crystal, symmetry, case, theory, calculated bandgap [eV]
SiGeS4, P-3m1, 1 + 1 superlattice, HSE06+D3, 1.51
Pb2Si5Ge5, Pm, 1 + 1 superlattice, r²SCAN-L, 0.00
As1 Ga3 P2, I-4m2, -, r2SCAN, 1.73
Fe-Co-Pt compound FeCoPt₆, R-3m, "(2,2) superlattice", PBEsol, 0.00
LiNbO3-type zinc metagermanate, R3c, -, HSE06, 3.63
rhenium tungsten telluride ReWTe₄, P-3m1, "(2,2) superlattice", HSE06, 0.00
SrPt2SnSi, P4/nmm, -, vdW-DF-cx, 0.00
TiCoSi, Pnma, -, r2SCAN, 0.00
Sc2Os3Co, R-3m, -, HSE06, 0.00
K6 O1 S1 Se1, P3m1, "(1,1) superlattice", CAM-B3LYP, 5.67
La-Y-Ir-Zn compound LaYIr₂Zn, Pmmm, "(1,1) superlattice", PBEsol, 0.00
yttrium lutetium lanthanum oxide YLuLa₆O₂, P4/mmm, "(1,1) superlattice", r²SCAN+D3(BJ)-ATM, 0.00